reaction of ZrClI3 with HI to form ZrI4 and HCl in the gas phase
functional: ωB97X-D3(BJ)
distance between the newly bonded Zr and I atoms in the first product: 2.64 Å
Mayer bond index for the Zr-I bond formed in the first product: 1.24
first product's Hirshfeld charge on zirconium: 0.34 e
H-Cl distance (new bond, second product): 1.28 Å
BO_Mayer(H–Cl) of the new bond in product 2: 0.99